formula  system  functional  remark  average reaction energy per molecule [eV]  reaction energy of re-inserting the least stable molecule into the layer [eV]
bare copper(111)  full inhibitor layer of ethanethiol (bound by EtSH → C2H5S* + ½ H2), 6.1 molecules per nm² in a 1.48 nm² surface cell  r²SCAN+rVV10  this method missed its lab check on layers' densities and losses  -1.39  -1.48
amorphous SiO2 with 4.1 OH/nm²  full inhibitor layer of hexafluoroacetylacetone (enol) (bound by Hhfac + OH* → C5HO2F6* + H2O), 2.8 molecules per nm² in a 1.45 nm² surface cell  HSE06-D3(BJ)//r²SCAN+rVV10  r2SCAN+rVV10 missed its lab check on layers' densities and losses; one patch of a glass that a learned potential made; the full layer is unfavourable at 200 °C and 100 Pa; the slab has a lower form; this layer may not form  0.34  0.61
bare ruthenium(0001)  full inhibitor layer of ethanethiol (bound by EtSH → C2H5S* + ½ H2), 6.3 molecules per nm² in a 1.57 nm² surface cell  RPBE//r²SCAN+rVV10  r2SCAN+rVV10 missed its lab check on layers' densities and losses  -0.81  0.35
amorphous HfO2 surface with 6.7 F atoms per nm²  full inhibitor layer of (dimethylamino)trimethylsilane (bound by SiMe3(NMe2) + F* → C2H6N* + SiC3H9F), 2.5 molecules per nm² in a 1.19 nm² surface cell  ωB97M-V//r²SCAN+rVV10  r2SCAN+rVV10 missed its lab check on layers' densities and losses; another form might fill its gaps; one patch of a glass that a learned potential made; the slab has a lower form; this layer may not form  -0.20  -0.08
bare TiN(100)  full inhibitor layer of aniline (bound by aniline → C6H6N* + ½ H2), 1.78 nm² cell, 4.5 molecules per nm²  rev-vdW-DF2//r²SCAN+rVV10  r2SCAN+rVV10 missed its lab check on layers' densities and losses; its electronic state is in doubt  -0.98  -0.96
a-Si3N4 surface bearing 4.3 NH2 groups and 4.3 NH groups per nm²  full inhibitor layer of benzaldehyde (bound by benzaldehyde + H* → C7H7O*), 4.3 molecules per nm² in a 1.16 nm² surface cell  rev-vdW-DF2//r²SCAN+rVV10  r2SCAN+rVV10 missed its lab check on layers' densities and losses; one patch of a glass that a learned potential made; the slab has a lower form; this layer may not form  -0.76  -0.70
bare molybdenum(110)  full inhibitor layer of (dimethylamino)trimethylsilane (bound by SiMe3(NMe2) → SiC5H14N* + ½ H2), 2.0 molecules per nm² in a 1.54 nm² surface cell  RPBE//r²SCAN+rVV10  r2SCAN+rVV10 missed its lab check on layers' densities and losses  0.61  0.92
bare tungsten(110)  full inhibitor layer of diethyl sulfide (bound by Et2S → C2H5S* + C2H5*), 2.7 molecules per nm² in a 1.48 nm² surface cell  RPBE//r²SCAN+rVV10  r2SCAN+rVV10 missed its lab check on layers' densities and losses  -1.39  -0.84